crystal	space group	system	method	remark	result
HgSn9Se18	R-3m	-	r2SCAN+rVV10	-	E_form -0.39 eV atom⁻¹
Hf2(OH)2C	R-3m	-	r2SCAN+D4	-	E_form -1.55 eV atom⁻¹
Ba4Ti6O13N	I4/mmm	-	r2SCAN	-	bulk modulus B 154 GPa
Ti2CuHg	P4mm	-	r2SCAN	with spin-orbit coupling	formation energy ΔEcp relative to the most competing phases 34 meV/atom
Sr3Zr2O6	Cmc2_1	-	r2SCAN	-	crystal density 5.05 g/cm3; formation energy ΔEcp relative to the most competing phases 102 meV/atom; energy of cohesion 6.24 eV atom⁻¹
Mn2Ru3Sn	P-3m1	-	r2SCAN	-	volume per atom 14.5 A^3/atom
Au2In22Ge9S44	P-1	-	r2SCANh	-	E_form -0.55 eV atom⁻¹
Zn23Be8SnTe32	P-42m	-	HSEsol	-	volume per atom 26.8 A^3/atom
ordered NaMg2In0.8Ga0.2Te4	I-4	-	r2SCAN+rVV10	-	crystal density 4.08 g/cm3; formation energy ΔEcp relative to the most competing phases 26 meV/atom; energy of cohesion 3.03 eV atom⁻¹
LiRhCdSn	F-43m	(111) face	RPBE	on the Cd side of (111), nearest to Rh	RPBE activation energy for H2 dissociation from the gas phase 0.30 eV; RPBE transition-state energy for H2 dissociation 0.30 eV
Ba4Ti8As8O3	P4/mmm	-	r2SCAN	-	shear modulus of elasticity 44 GPa; elastic modulus (E) 110 GPa
RbLi11TaSb3S16	P-1	-	PBEsol	-	Wulff-averaged surface energy 0.18 J m-2; Wulff area ratio A_{hkl}/A_total for the dominant form 60 %; equilibrium crystal shape (ECS) flatness 3.03; elongation of the Wulff shape 1.07; energy of formation for a particle 5 nanometres in size -0.874 eV atom⁻¹